Sc6MgZn5 (Immm, No. 71)
functional: r2SCAN
mean interband ε2 from 800 to 2500 nm: 14

LaRhSi (P21/c, No. 14)
functional: r2SCAN
mean interband ε2 from 800 to 2500 nm: 28

MgRh2Al10 (Cmcm, No. 63)
functional: r2SCAN
mean interband ε2 from 800 to 2500 nm: 54

Ni3RuGe2 (Pmc21, No. 26)
functional: r2SCAN
mean interband ε2 from 800 to 2500 nm: 44